{"compound": "quartz-type germanium oxide", "system": "ruthenium interstitial defect", "method": "HSE06", "remark": "a lower state may be missing; less sure for a partly filled d or f shell; a charge may not be stable; the carriers may be the host's own; the host's gap may be too narrow; this method missed its lab check", "transition level above valence band (+4/+3) [eV]": 0.15}
{"compound": "GaAl3P4", "space_group": "P-43m", "system": "As on Al's site, an ordered alloy", "method": "DD-RSH-CAM", "transition level above valence band (+2/+1) [eV]": 1.13, "transition level below conduction band (+2/+1) [eV]": 1.33, "transition level above valence band (+1/0) [eV]": 1.57, "transition level below conduction band (+1/0) [eV]": 0.89}
{"compound": "indium gallium zinc oxide (InGaZnO4)", "space_group": "P2/m, monoclinic", "system": "tin–vacancy complex (Sn_Ga–V_Ga), ordered cation arrangement, net magnetization 2 μB (q = 0), 1 μB (q = -1)", "method": "HISS", "remark": "one charge is never the lowest (negative U); the spin is unsure; this method missed its lab check", "transition level above valence band (0/-1) [eV]": 1.63, "transition level below conduction band (0/-1) [eV]": 2.41}
{"compound": "4H-carborundum", "system": "nitrogen–nitrogen complex (N_C–N_i), cubic-like C lattice site (k), N↑ − N↓ = 1 at charge +1 and 0 at charge 0 (moments in μB), local-minimum but not lowest-energy structure at charge 0", "method": "HISS", "remark": "it has rearranged away from the named sites; this method missed its lab check", "transition level above valence band (+1/0) [eV]": 1.89, "transition level below conduction band (+1/0) [eV]": 1.79}
{"compound": "boron nitride (BN)", "space_group": "F-43m, cubic", "system": "antisite boron on the nitrogen sublattice, net magnetization 0 μB (q = +4), 1 μB (q = +3)", "method": "DD-r2SCAN", "remark": "one charge is never the lowest (negative U); an unsure charge correction", "transition level above valence band (+4/+3) [eV]": 1.11, "transition level below conduction band (+4/+3) [eV]": 5.57}
{"compound": "rhombohedral Bi2Se3", "space_group": "R-3m", "system": "Be on Bi's site", "method": "HSE06", "remark": "spin-orbit coupling matters here, and is left out; this method missed its lab check", "transition level above valence band (+1/-1) [eV]": 0.14, "transition level below conduction band (+1/-1) [eV]": 0.70}
{"compound": "cuprite dicopper oxide", "system": "hydrogen interstitial defect, net spin moment: 1 μB for charge 0, 0 μB for charge -1, metastable defect configuration for charge -1", "method": "DD-r2SCAN", "transition level above valence band (0/-1) [eV]": 1.74, "transition level below conduction band (0/-1) [eV]": 0.40}
{"compound": "ordered AlSb0.125As0.875", "space_group": "F-43m, cubic", "system": "boron replacing antimony, ordered phase of the alloy", "method": "r2SCAN with HSE06 band edges", "transition level above valence band (-1/-2) [eV]": 0.73, "transition level below conduction band (-1/-2) [eV]": 0.93}
{"compound": "wurtzite aluminium nitride", "space_group": "P63mc, hexagonal", "system": "carbon–zinc complex (C_N–Zn_Al), minimum-energy configuration at every charge state", "method": "HSE06", "remark": "the spin is unsure; not checked against measurements", "transition level above valence band (0/-1) [eV]": 1.49, "pressure coefficient of the transition level's height above the valence band (0/-1) [meV/GPa]": 3, "pressure coefficient of the transition level's depth below the conduction band (0/-1) [meV/GPa]": 40}
{"compound": "dysprosium(III) oxide (Dy2O3)", "space_group": "Ia-3, cubic", "system": "niobium replacing dysprosium, at the 8a Wyckoff position with 6 O nearest neighbours, average distance 2.28 Å", "method": "G0W0@r2SCAN + r2SCAN relaxation energies", "remark": "less sure for a partly filled d or f shell; the host's gap may be too narrow; not converged with the cell's size; not checked against measurements", "transition level above valence band (+2/+1) [eV]": 3.70}
{"compound": "oxygen interstitial defect in a-In-Zn-O, In/Zn = 2/1", "system": "site-averaged", "method": "r2SCAN", "remark": "a learned potential made the glass; not checked against measurements, and a related check on crystals missed", "transition level above valence band (0/-2) [eV]": 0.38}
{"compound": "ferroelectric lithium metatantalate", "system": "bismuth replacing lithium", "method": "G0W0@r2SCAN + r2SCAN relaxation energies", "remark": "spin-orbit coupling matters here, and is left out; an unsure finite-size correction; the host's gap is unsure; not converged with the cell's size; not checked against measurements", "transition level above valence band (+4/+2) [eV]": 1.67}
{"compound": "normal spinel magnesium aluminum oxide", "system": "titanium replacing aluminum", "method": "G0W0@r2SCAN + r2SCAN relaxation energies", "remark": "less sure for a partly filled d or f shell; the host's gap may be too narrow; not converged with the cell's size; not checked against measurements", "transition level above valence band (+1/0) [eV]": 4.74}
{"compound": "α-Si3N4", "space_group": "P31c", "system": "interstitial Mn", "method": "HSE06", "remark": "a lower state may be missing; less sure for a partly filled d or f shell; the host's gap may be too narrow; this method missed its lab check", "transition level above valence band (-2/-3) [eV]": 5.24, "transition level below conduction band (-2/-3) [eV]": 0.89}
{"compound": "rutile stannic oxide", "system": "rhenium replacing tin, net magnetization 1 μB (q = +2), 2 μB (q = +1)", "method": "HSE06", "transition level above valence band (+2/+1) [eV]": 1.78, "transition level below conduction band (+2/+1) [eV]": 1.08}
{"compound": "Ca-for-W substitution in a freestanding 2H-phase WS2 monolayer", "method": "r2SCAN+rVV10", "remark": "depends on the cell's size; such values missed their lab check", "transition level above valence band (+1/0) [eV]": -0.08, "transition level below conduction band (+1/0) [eV]": 2.05, "transition level relative to the vacuum level (+1/0) [eV]": -6.03}
{"compound": "Al4Sb3As", "space_group": "P-43m", "system": "Cl on Sb's site, an ordered alloy", "method": "r2SCAN+rVV10 with HSE06 band edges", "remark": "spin-orbit coupling matters here, and is left out", "transition level above valence band (+2/0) [eV]": 0.69, "transition level below conduction band (+2/0) [eV]": 0.73}
{"compound": "alpha-aluminium oxide", "system": "nitrogen–vacancy complex (N_O–V_O), net spin moment: 1 μB for charge +2, 0 μB for charge +1, metastable defect configuration for charge +2", "method": "HISS", "remark": "this method missed its lab check", "transition level above valence band (+2/+1) [eV]": 2.35, "transition level below conduction band (+2/+1) [eV]": 7.09}
{"compound": "hexagonal gallium(III) nitride", "system": "iron–phosphorus complex (Fe_Ga–P_N), minimum-energy configuration at every charge state", "method": "DD-r2SCAN", "remark": "not checked against measurements", "transition level above valence band (0/-1) [eV]": 2.96, "pressure coefficient of the transition level's height above the valence band (0/-1) [meV/GPa]": 8, "pressure coefficient of the transition level's depth below the conduction band (0/-1) [meV/GPa]": 30}
{"compound": "rhombohedral lanthanum aluminum oxide", "system": "cobalt replacing aluminum, net spin moment: 0 μB for charge 0, 1 μB for charge -1, metastable defect configuration for charge -1", "method": "HISS", "remark": "a lower electronic state was found; this method missed its lab check", "transition level above valence band (0/-1) [eV]": 3.46, "transition level below conduction band (0/-1) [eV]": 2.70}
{"compound": "carbon (C)", "space_group": "Fd-3m, cubic", "system": "aluminum–hydrogen complex (Al_C–H_i), net magnetization 0 μB (q = 0), 1 μB (q = -1)", "method": "DD-r2SCAN", "remark": "the pair isn't bound at some charges", "transition level above valence band (0/-1) [eV]": 4.37, "transition level below conduction band (0/-1) [eV]": 1.22}
{"compound": "baddeleyite-type hafnium dioxide", "system": "tungsten interstitial defect, net magnetization 1 μB (q = -3), 0 μB (q = -4)", "method": "HISS", "remark": "one charge is never the lowest (negative U); this method missed its lab check", "transition level above valence band (-3/-4) [eV]": 6.13, "transition level below conduction band (-3/-4) [eV]": 0.45}
{"compound": "monoclinic ZrO2", "space_group": "P21/c", "system": "Se on O's site, on the O site with 3 Zr neighbours at a mean 2.09 Å, net spin 1 μB at charge +3 and 0 μB at charge +2", "method": "DD-r2SCAN", "remark": "it has rearranged away from the named sites; one charge is never the lowest (negative U)", "transition level above valence band (+3/+2) [eV]": 1.71, "transition level below conduction band (+3/+2) [eV]": 4.30}
{"compound": "B4 zinc(II) oxide", "system": "iridium replacing zinc, net magnetization 2 μB (q = +1), 3 μB (q = 0)", "method": "HISS", "remark": "this method missed its lab check", "transition level above valence band (+1/0) [eV]": 2.75, "transition level below conduction band (+1/0) [eV]": 0.71}